cubic CNb, dilute solid solution of copper by r2SCAN (remark: it replaces C) -> dissolution energy at saturation 2.64 eV, solute-induced volume change 8.4 Å³ per solute atom, strongest solute–vacancy binding energy among neighboring sites -0.25 eV
L12 Al3Sc (space group Pm-3m, #221), dilute solid solution of molybdenum by r2SCAN (remark: it replaces Sc) -> dissolution energy at saturation 0.98 eV, solute-induced volume change -10.4 Å³ per solute atom
Co4Pt5 (space group I4/mmm, #139), dilute solid solution of iron by r2SCAN (remark: it replaces Co) -> dissolution energy at saturation 0.13 eV, solute-induced volume change 2.3 Å³ per solute atom, μ_solute 3.3 μB
SrSn3 (space group R-3m), dilute Co solute by r2SCAN (remark: it replaces Sn) -> dissolution energy at saturation 1.34 eV, solute-induced volume change -2.9 Å³ per solute atom, μ_solute 1.9 μB
Pd8Te (space group I4/mmm, #139), dilute solid solution of magnesium by r2SCAN (remark: it replaces Te) -> dissolution energy at saturation -0.11 eV, solute-induced volume change -4.9 Å³ per solute atom
Ni3Sn-type Mn3Sn, dilute solid solution of copper by r2SCAN (remark: it replaces Mn) -> dissolution energy at saturation 0.47 eV, solute-induced volume change -2.4 Å³ per solute atom
A15 AlMo3, dilute solid solution of silicon by r2SCAN (remark: it replaces Al) -> dissolution energy at saturation 0.04 eV, solute-induced volume change -2.3 Å³ per solute atom
AuNSr2 (space group Cmcm, #63), dilute solid solution of silicon by r2SCAN (remark: it replaces Sr) -> dissolution energy at saturation 1.28 eV, solute-induced volume change -25.1 Å³ per solute atom
ε-Cu3Sn (space group Pmmn, #59), dilute solid solution of gold by r2SCAN (remark: it replaces Sn) -> dissolution energy at saturation 0.13 eV, solute-induced volume change -4.1 Å³ per solute atom
orthorhombic PdSi, dilute solid solution of arsenic by r2SCAN (remark: it replaces Si) -> dissolution energy at saturation 0.91 eV, solute-induced volume change 3.7 Å³ per solute atom
Ni8GeSi7 (space group P-1), dilute Cr solute by r2SCAN (remark: it replaces Ni) -> dissolution energy at saturation 0.98 eV, solute-induced volume change 3.4 Å³ per solute atom, μ_solute 1.8 μB
PtTe (space group R-3m, #166), dilute solid solution of phosphorus by r2SCAN+rVV10 (remark: it replaces Te) -> dissolution energy at saturation 0.96 eV, solute-induced volume change -4.3 Å³ per solute atom